DFT results

We ran HSE06 on r2SCAN geometries on an H atom (neighbours Ga at 1.66 Å (which has 2 O), In at 2.06 Å (4 O); nearest O at 2.54 and 2.75 Å) at an O vacancy holding one H (charge 0; as H on metal; the missing O was bonded to 1 In, 1 Ga and 1 Zn; nearest metals Ga at 1.3 Å, Zn at 2.2 Å, In at 2.3 Å, In at 3.1 Å and Ga at 3.5 Å) in InGaZnO4 (amorphous, quench rate = 270 K/ps) (remark: a learned potential made the glass; it may ionize in a larger cell; this form is never the stable one in HSE06) and found that its s-like net spin within the atom's PAW radius is 0.053 electrons. We ran hybrid DFT (HSE06) on the Zr-Ge pair (Zr_Al–Ge_Al) in AlN (charge -1, spin 1/2, about Cs symmetry, nucleus: Al with 4 N at 1.87 to 1.90 Å, 3.01 Å from the atom with the most spin, mean of 2 alike) and found that its quadrupole coupling constant C_Q(²⁷Al) is -2.80 MHz, its electric field gradient asymmetry parameter is 0.76, its atomic spin population (Voronoi partitioning) is 0.028 electrons, its spin-up minus spin-down s occupation in the atom's PAW sphere is 0.001 electrons, its integrated p spin density inside the atomic PAW sphere is 0.001 electrons and its d-projected spin magnetization within the atom's PAW sphere is 0.005 electrons. When Si3Ge in the P-4m2 structure with 1.56% substitution of Ge by Ga (1.9×10²⁰ cm⁻³) (ordered alloy, periodic array of neutral dopants, at the undoped r2SCAN lattice) is calculated with DFT (r2SCAN) (remark: not checked against measurements), the change in the hole Fermi energy due to spin-orbit coupling (measured down from the valence band edge, rigid-band undoped host, same hole count) is 0.035 eV. When cubic ZnS:Br (F-43m) with Br_S on 1.56% of S sites, 4.0×10²⁰ cm⁻³ (periodic array of neutral dopants, at the undoped r2SCAN lattice, no spin-orbit coupling) is calculated with LAK on r2SCAN geometries (remark: not checked against measurements), the ratio of doped to pristine band group velocity at the Fermi level, with supercell folding corrected for is 0.99, the band-unfolding weight on the Fermi surface is 97 %, the relative Br weight in the band's Fermi-surface states is 1.1 % and the projected weight of the undoped band on the atom to be replaced, at the Fermi surface is 0.9 %.